First-principles data

TaWMo, (010) film, about 14 Å thick (on the ordered crystal's own axes) / AM05 / work function Φ 4.35 eV
WMoSi4 (space group I41/amd) / MACE-MPA-0 (machine-learned potential) / min. optical phonon freq. at Γ (imag. as negative) 126.7 cm-1
wurtzite gallium(III) phosphide, (10-10)-oriented surface, d_slab = 16.8 Å / PBE / mean NN distance 2.355 Å / distance between the top and bottom atomic planes of the slab 15.00 Å / smallest interatomic separation 2.271 Å
TiVC2 (space group R-3m, #166), (11-20)-oriented surface, d_slab = 4.5 Å / PBE / computed energy band gap 0.00 eV